Simulation summary

NiAu4Cu3 (Pmmm) | LDA | D(E) averaged from about 0.4 eV below to about 0.4 eV above EF 0.500 states/eV per atom
Pd₂B (#58), N_B center, 1 in 8 | r²SCAN | D(E) averaged from about 0.4 eV below to about 0.4 eV above EF 0.257 states/eV per atom
Hf₁₀VSnSb₄ (#5), P_Sb center, 1 in 8 | r²SCAN | D(E) averaged from about 0.4 eV below to about 0.4 eV above EF 0.721 states/eV per atom
MnSiGe (#42) | MS0 | D(E) averaged from about 0.4 eV below to about 0.4 eV above EF 0.186 states/eV per atom | spin polarization near the Fermi level 85.17 % | highest spin magnetic moment among all atomic sites 1.084 μ_B
MnFe₈Co₃Ni₄ (#99) | HSE | D(E) averaged from about 0.4 eV below to about 0.4 eV above EF 0.453 states/eV per atom | spin polarization near the Fermi level -57.93 % | highest spin magnetic moment among all atomic sites 3.436 μ_B
NbMo₃Se₄Te₄ (#156), I_Te center (site 2 of 4), 25% I | LDA (remark: doubtful: the average over energy may be far from the value at the Fermi level itself, and can even change the other way) | D(E) averaged from about 0.4 eV below to about 0.4 eV above EF 0.191 states/eV per atom
VPtS₄ (#12), neutral Va_Pt center, 36-atom cell | r2SCAN+D3(BJ) | D(E) averaged from about 0.4 eV below to about 0.4 eV above EF 0.248 states/eV per atom | spin polarization near the Fermi level 50.59 % | total magnetization of the cell 6 μ_B | highest spin magnetic moment among all atomic sites 1.494 μ_B
Sr2Mg2Zn3CuSi4 (Cm) | r²SCAN | D(E) averaged from about 0.4 eV below to about 0.4 eV above EF 0.266 states/eV per atom | formation energy referenced to the P-3m1 phases of SrMgZn₂Si₂ and SrMgCu₂Si₂ 2.262 meV per atom
Hf₃Ta₂Ge₃ (#193), Pb_Ge center, 1 in 12 | SOGGA | D(E) averaged from about 0.4 eV below to about 0.4 eV above EF 0.544 states/eV per atom
ZrCo₄Pd (#216), neutral Zr_Pd center, 24-atom cell | v2-sregTM | D(E) averaged from about 0.4 eV below to about 0.4 eV above EF 0.957 states/eV per atom | spin polarization near the Fermi level -53.95 % | total magnetization of the cell 20.19 μ_B | highest spin magnetic moment among all atomic sites 1.462 μ_B
Y₆RhZn (#12), Ga_Zn center, 1 in 4 | r²SCAN | D(E) averaged from about 0.4 eV below to about 0.4 eV above EF 1.157 states/eV per atom
Ti₅C₃Si₂ MAX phase, Ta_Ti center (site 1 of 3), 1 in 20 | mBEEF | D(E) averaged from about 0.4 eV below to about 0.4 eV above EF 0.340 states/eV per atom
SrIr₂In₂ (#129) | r²SCAN | D(E) averaged from about 0.4 eV below to about 0.4 eV above EF 0.391 states/eV per atom
VPd₂NiGe₂ (#115), neutral Va_V center, 24-atom cell | r2SCAN+rVV10 | D(E) averaged from about 0.4 eV below to about 0.4 eV above EF 0.569 states/eV per atom | spin polarization near the Fermi level -10.23 % | total magnetization of the cell 9.881 μ_B | highest spin magnetic moment among all atomic sites 2.143 μ_B
Mg₈YAg₄ (#12), Li_Mg center (12-fold site), 1 in 16 | HSE | D(E) averaged from about 0.4 eV below to about 0.4 eV above EF 0.423 states/eV per atom
Mg₆Pd₂AlGa (#25) | HSE | D(E) averaged from about 0.4 eV below to about 0.4 eV above EF 0.311 states/eV per atom
Mo₇Ag (#123), neutral Mo_Ag center, 32-atom cell | GGA-PBEsol | D(E) averaged from about 0.4 eV below to about 0.4 eV above EF 0.768 states/eV per atom
Co3Pt5 (Cmmm), neutral Pt vacancy (site 2 of 3), 32-atom cell | r²SCAN (remark: doubtful) | D(E) averaged from about 0.4 eV below to about 0.4 eV above EF 0.816 states/eV per atom | spin polarization near the Fermi level -46.40 % | total magnetization of the cell 33.03 μ_B
Ti2Co4Al3 (P-3m1) | r2SCAN+rVV10 | D(E) averaged from about 0.4 eV below to about 0.4 eV above EF 0.409 states/eV per atom | spin polarization near the Fermi level 30.18 % | highest spin magnetic moment among all atomic sites 1.277 μ_B
Ir₄AlIn₂Sn₃ (#10) | r²SCAN | D(E) averaged from about 0.4 eV below to about 0.4 eV above EF 0.321 states/eV per atom | formation energy referenced to the P2/m phases of Ir₄In₃Sn₃ and Ir₄Al₃Sn₃ -18.75 meV per atom
Ti4InGeC2 (P-6m2), neutral In vacancy, 32-atom cell | HISS | D(E) averaged from about 0.4 eV below to about 0.4 eV above EF 0.362 states/eV per atom
α′-Ag₃In (#221), Ge_Ag center, 1 in 24 | r²SCAN | D(E) averaged from about 0.4 eV below to about 0.4 eV above EF 0.295 states/eV per atom
B₃N₂As (#156), neutral B_As center (site 2 of 2), 48-atom cell | r2SCAN+rVV10 | D(E) averaged from about 0.4 eV below to about 0.4 eV above EF 0.046 states/eV per atom
TaNi₆Zn (#187) | r²SCAN | D(E) averaged from about 0.4 eV below to about 0.4 eV above EF 0.829 states/eV per atom
Co₂Pt₂Ni₃ (#160) | r²SCAN | D(E) averaged from about 0.4 eV below to about 0.4 eV above EF 1.006 states/eV per atom | spin polarization near the Fermi level -70.02 % | highest spin magnetic moment among all atomic sites 2.083 μ_B
GdFeO3-type lanthanum titanium trioxide, Cd_La center, 25% Cd | r²SCAN | D(E) averaged from about 0.4 eV below to about 0.4 eV above EF 0.443 states/eV per atom
CeNiSb₂ (#129), neutral Va_Ce center, 32-atom cell | GGA-PBEsol | D(E) averaged from about 0.4 eV below to about 0.4 eV above EF 1.933 states/eV per atom
PdNi3GeSi3 (R3), neutral Ni vacancy, 32-atom cell | HSE12s (remark: doubtful: the average over energy may be far from the value at the Fermi level itself, and can even change the other way) | D(E) averaged from about 0.4 eV below to about 0.4 eV above EF 0.267 states/eV per atom
Au₇Ag₅ (#12) | rev-vdW-DF2 (remark: doubtful) | D(E) averaged from about 0.4 eV below to about 0.4 eV above EF 0.262 states/eV per atom
AuCu₆Sn₅ (#6), In_Sn center (site 4 of 5), 1 in 10 | GGA-PBEsol | D(E) averaged from about 0.4 eV below to about 0.4 eV above EF 0.361 states/eV per atom
Pd₅Au₂Cu (#55), neutral Va_Pd center (site 3 of 3), 32-atom cell | WC | D(E) averaged from about 0.4 eV below to about 0.4 eV above EF 1.134 states/eV per atom
Sc₃Zn₇Ga₂ (#12), Cd_Ga center, 1 in 6 | LDA | D(E) averaged from about 0.4 eV below to about 0.4 eV above EF 0.633 states/eV per atom